| crystal | space group | method | surface energy [J/m2] |
|---|---|---|---|
| Cu$_{2}$ZrSn (10-12) | P6$_{3}$/mmc, #194 | r2SCAN | 1.50 |